compound, space group, case, method, remark, "binding energy to the dislocation (positive if they attract, Fermi level 0.44 eV above the valence band) [eV]", "binding energy to the dislocation (positive if they attract, Fermi level 1.85 eV above the valence band) [eV]"
silicon carbide, No. 186, "beryllium replacing silicon at the carbon-core 30° Shockley partial basal dislocation, 4H polytype, Burgers vector 1/3⟨1-100⟩, line along ⟨11-20⟩, glide plane (0001), core structure: glide set, with its core atoms paired along the line, one defect per 12.3 Å of line", r²SCAN, this method missed its lab check in Si, 1.15, 0.15